Within HSE, rhombohedral RbCdN₃O₆ (R3, rhombohedral) is found to have a computed least direct gap of 4.19 eV and a computed band gap with spin-orbit coupling of 4.18 eV.
monoclinic Ir₃AcRa₄O₁₂ (C2/m, monoclinic) was studied in HSE, where its computed least direct gap equals 1.34 eV.